DFT results

Compound; Space group; System; Functional; Remark; Change of net moment [μB]
MgInAlSe4; I-4; neutral In vacancy, In-rich; r2SCAN+rVV10; ends as Al on In's site beside a vacancy of Al; 1
L21 ScPt2In; -; neutral V_In defect, μ_In at the In-rich limit; r2SCAN; ends as Pt on In's site beside a vacancy of Pt; 0.0
Ag2Ta4O11; R-3c; neutral V_Ta defect, 6b site (0, 0, 0), under Ta-rich conditions; r2SCAN; ends as Ag on Ta's site beside a vacancy of Ag; 1
α-titanium aluminum carbide 312; -; neutral V_Ti defect, Wyckoff position 4f (1/3, 2/3, 0.13), Ti-rich conditions; r2SCAN; ends as Al on Ti's site beside a vacancy of Al; 0.0
CoPt5; Cmmm; neutral V_Pt defect, Pt-rich growth conditions, 2c site at fractional coordinates (0.5, 0, 0.5); r2SCAN; ends as Co on Pt's site beside a vacancy of Co; -1.5
CaLaPtGe2; C2/m; neutral La vacancy, La-rich; r2SCAN; ends as Ca on La's site, 4.4 Å from a vacancy of Ca; 0.0
L10 CuAu; P4/mmm; neutral Au vacancy, Au-rich; r2SCAN; ends as Cu on Au's site, 4.9 Å from a vacancy of Cu; 0.0
Ag3BiCd2O6; C2/m; neutral V_Bi defect, μ_Bi at the Bi-rich limit; r2SCAN; ends as Ag on Bi's site beside a vacancy of Ag; 0.0